| Compound | Case | Theory | Remark | log10 of the net rate per site in s⁻¹ at 150 °C, for this reaction in the absence of competing ones | log10 of the net rate per site in s⁻¹ at 250 °C, for this reaction in the absence of competing ones | log10 of the net rate per site in s⁻¹ at 350 °C, for this reaction in the absence of competing ones | log10 of the net rate per site in s⁻¹ at 450 °C, for this reaction in the absence of competing ones |
|---|---|---|---|---|---|---|---|
| SiOCH, modeled as methylated amorphous SiO2 with 2.8 Si-CH3 and 1.4 OH per nm² | reaction triazole → C2H2N3* + H* (by N-H scission, opening one of the surface's Si-O bonds; triazole = 1,2,4-triazole), 1.45 nm² cell, gas at 10 Pa | transition-state theory on r2SCAN+rVV10 | this method missed its lab check on sticking probabilities; one patch of a glass that a learned potential made; the product can fall back, so it assumes a further step that takes 1 s; the slab may have a lower form; with estimated vibrations | -20.5 | -19.3 | -18.4 | -17.8 |